Compound & Symmetry & experiment & Method & Remark & Net magnetic moment [μB per atom] \\
\hline
LaPd3Ga2 & P6/mmm & - & r²SCAN & - & 0.00 \\
Ag2NiFeF7 & Imma & saturation moment per atom 0.191 μB (weberite type) & r²SCAN+U & - & 0.27 \\
Eu2PCl & R-3m & - & r²SCAN & - & 3.50 \\
Ac2TiSeS4 & Pmc21 & - & r²SCAN+rVV10 & - & 0.00 \\
TiVO4 & I41md & - & GGA-PBE & - & 0.17 \\
monoclinic Sr2CdWO6 & - & - & r²SCAN & - & 0.00 \\
potassium ferrite (KFeO2) & Ima2 & - & BEEF-vdW & - & 0.00 \\
FeCrO3 & R3c & - & PBE+U & - & 0.00 \\
MnCo2Zn & Fm-3m & - & r²SCAN & - & 0.00 \\
Ti2MnAl & Fm-3m & - & r²SCAN & - & 0.01 \\
CaCu2S2 & P-3m1 & - & r²SCANh & - & 0.00 \\
LiSrScTe3 & Cmcm & - & r²SCAN+rVV10 & - & 0.00 \\
lithium orthothiostannate (Li4SnS4) & P-421c & - & GGA-PBEsol & - & 0.00 \\
scandium monosilicide (ScSi) & Pm-3m & - & r²SCAN & - & 0.00 \\
RbLuHfO4 & P21/c & - & HSEsol & - & 0.00 \\
YV4P2 & P42/mnm & - & r²SCAN & the magnetic order is undecided & 0.00 \\